First-principles data

compound & space group & functional & formation energy [eV/atom] \\
\hline
IrTe6I3 & #167 & r2SCAN+rVV10 & -0.2 \\